Computed values

| compound | space group | theory | VRH shear modulus G [GPa] | polycrystalline Young's modulus (Hill) [GPa] | elastic stiffness c11 [GPa] | elastic stiffness c12 [GPa] | elastic stiffness c44 [GPa] | Poisson's ratio νH in the Hill approximation |
|---|---|---|---|---|---|---|---|---|
| xenon | #225 | PET-OMat-S+D3(BJ) (machine-learned potential) | 1.25 | 3.34 | 4.43 | 2.69 | 1.60 | 0.330 |